Calculations on Au on the Sn site in rutile tin(IV) oxide in P4₂/mnm (charge 0, spin 1/2, about C2h symmetry, nucleus: Sn with 6 O at 2.02 to 2.07 Å, 3.75 Å from the atom with the most spin, mean of 2 alike) with HSE06 (remark: the isotropic part lacks core polarization) yield an isotropic component of the tin-119 hyperfine tensor of 15.2 MHz and an anisotropic ¹¹⁹Sn hyperfine coupling constant b (A∥ = a + 2b) of -5.67 MHz.